* K2ZrTiO6 [Cm], 1 + 1 superlattice: DFT (PBEsol) average ε_∞ 4.468, mean long-wavelength refractive index 2.114
* orthorhombic Sn2Sb2O4ICl [Amm2, #38]: DFT (PBEsol) (remark: doubtful: it relaxed to a cell whose proportions differ from the given one's by over 8%) average ε_∞ 7.572, mean long-wavelength refractive index 2.752